{"compound": "BaCo2B2O6", "space_group": "I4/mcm, tetragonal", "method": "r2SCAN meta-GGA", "net spin moment [Bohr magnetons per atom]": 0.00}
{"compound": "PdNi3Si4", "space_group": "Pm, monoclinic", "method": "r2SCAN meta-GGA", "D(E) averaged from about 0.2 eV below to about 0.2 eV above EF [states/eV per atom]": 0.288}
{"compound": "Sb2SeTe2", "system": "isolated sheet, biaxial in-plane strain ε = -3%", "method": "DFT (PBEsol)", "mean NN distance [Å]": 2.909, "distance between the outermost atomic planes [Å]": 7.444, "minimum first-shell coordination distance d_min of Sb [Å]": 2.775, "longest Sb bond length in the first coordination shell [Å]": 3.113}
{"compound": "HfSi3C2Ge2", "space_group": "P3m1, trigonal", "method": "SevenNet-l3i5 (machine-learned potential)", "remark": "doubtful: it includes the strain energy of another functional's geometry", "E_f [eV/atom]": 0.06}